First-principles data

Compound & Symmetry & Method & Result \\
\hline
tetragonal CoHf$_{4}$ & No. 87 & r2SCAN & mean Bader basin volume (Hf) 19.8 Å³; mean Bader basin volume (Co) 19.4 Å³ \\
La2RuZn & Amm2 & r2SCAN & mean Bader basin volume (La) 25.9 Å³; mean Bader basin volume (Ru) 28.8 Å³; mean Bader basin volume (Zn) 22.8 Å³ \\
orthorhombic CCr$_{2}$SiY & No. 63 & r2SCAN & mean Bader basin volume (Y) 14.3 Å³; mean Bader basin volume (Cr) 12.2 Å³; mean Bader basin volume (Si) 20.3 Å³; mean Bader basin volume (C) 15.2 Å³ \\
NiPdGe & P-62m & r2SCAN & mean Bader basin volume (Ni) 11.4 Å³; mean Bader basin volume (Pd) 15.9 Å³; mean Bader basin volume (Ge) 12.9 Å³ \\
ScHfS3 & P21/m & r2SCAN & mean Bader basin volume (Sc) 10.4 Å³; mean Bader basin volume (Hf) 12.8 Å³; mean Bader basin volume (S) 27.2 Å³ \\
TiPd2Bi & P4/mmm & r2SCAN & mean Bader basin volume (Ti) 10.3 Å³; mean Bader basin volume (Pd) 19.9 Å³; mean Bader basin volume (Bi) 23.4 Å³ \\
monoclinic O$_{8}$SrTi$_{4}$ & No. 12 & r²SCAN+U & mean Bader basin volume (Sr) 19.5 Å³; mean Bader basin volume (Ti) 7.5 Å³; mean Bader basin volume (O) 15.4 Å³ \\
monoclinic Cl$_{6}$CsNpTl$_{2}$ & No. 14 & r²SCAN+U & mean Bader basin volume (Cs) 40.0 Å³; mean Bader basin volume (Tl) 34.0 Å³; mean Bader basin volume (Np) 21.2 Å³; mean Bader basin volume (Cl) 35.6 Å³ \\
orthorhombic Fe$_{6}$Mn$_{6}$Sc & No. 71 & r2SCAN & mean Bader basin volume (Sc) 11.3 Å³; mean Bader basin volume (Mn) 13.3 Å³; mean Bader basin volume (Fe) 13.8 Å³ \\
orthorhombic CrScSi & No. 62 & r2SCAN & mean Bader basin volume (Sc) 11.5 Å³; mean Bader basin volume (Cr) 14.7 Å³; mean Bader basin volume (Si) 24.9 Å³ \\
triclinic Cs$_{2}$Mo$_{2}$O$_{5}$(HAsO$_{4}$)$_{2}$·H$_{2}$O & No. 2 & r2SCAN & mean Bader basin volume (Cs) 36.7 Å³; mean Bader basin volume (Mo) 9.2 Å³; mean Bader basin volume (H) 1.9 Å³; mean Bader basin volume (As) 7.5 Å³; mean Bader basin volume (O) 16.9 Å³ \\
orthorhombic CoNi$_{2}$W & No. 63 & r2SCAN & mean Bader basin volume (W) 13.4 Å³; mean Bader basin volume (Co) 10.8 Å³; mean Bader basin volume (Ni) 11.0 Å³ \\